| formula | space group | method | shear modulus [GPa] | elastic modulus (E) [GPa] | Poisson's ratio | volumetric mass density [g/cm³] | modulus of hydrostatic compression [GPa] | elastic anisotropy index Aᵁ |
|---|---|---|---|---|---|---|---|---|
| monoclinic PdAg<sub>2</sub>Zn<sub>4</sub> | P2/m | DFT-r2SCAN | 24.1 | 67.1 | 0.39 | 9.03 | 103 | 2.2 |
| tetragonal Ag<sub>4</sub>Au<sub>4</sub>Sn | I4/mmm | DFT-r2SCAN | 21.4 | 60.3 | 0.41 | 13.7 | 114 | 1.3 |
| hexagonal Sc<sub>4</sub>GaSnC<sub>2</sub> | P-6m2 | DFT-r2SCAN | 69.0 | 168 | 0.22 | 4.60 | 98.0 | 0.14 |
| orthorhombic Ta<sub>2</sub>NbMoB<sub>4</sub> | Amm2 | DFT-r2SCAN | 218 | 526 | 0.21 | 11.2 | 299 | 0.09 |